Ni2ZnAl2 in P-3m1, #164 / PBEsol / elastic constant C33 288.0 GPa / elastic constant C44 75.27 GPa / νH 0.282 / polycrystalline longitudinal sound velocity 6.331 km/s / S-wave velocity of the polycrystalline material 3.486 km/s / θD from the mean sound velocity 486.4 K
Sr2CaSnTe4 in P2/m, #10, Bi_Sn, site fraction 1/4 / r2SCAN / energy of substitution 1.4 eV
(010)-oriented Ti2VSi2Ge surface in Cmmm, #65, 10.7 Å thick film / r²SCAN+rVV10 / vacuum work function 3.9 eV
LiH3Se2O6 in P1, #1, neutral V_H (site 2 of 3), cell size N_atoms = 72 / HSE06 / calculated maximum bandgap in the neighbourhood of the Fermi energy 3.954 eV / calculated electronic gap between occupied and empty levels 1.990 eV / total spin moment per cell 1 Bohr magnetons / highest spin moment of any atom 0.304 Bohr magnetons [experimental value: undoped LiH3Se2O6 (Pc): optical gap 4.9 eV (single crystal, 293 K, optical absorption edge)]
(010)-oriented IrAg2Zn8 surface in Immm, #71, 10.1 Å thick film / HISS / vacuum work function 4.5 eV
MgCr5Te8 in F-43m, #216 / PBEsol / heat of formation -0.2 eV atom⁻¹
MgSc5Zn4 in P4/mmm, #123 / PET-OMat-S (machine-learned potential) (remark: without LO-TO splitting) / highest phonon wavenumber at q = 0 (without LO–TO splitting) 248 1/cm
cubic K2LiAlH6, Ba_K, site fraction 1/8 / HSE06 / calculated maximum bandgap in the neighbourhood of the Fermi energy 3.308 eV / calculated electronic gap between occupied and empty levels 0.000 eV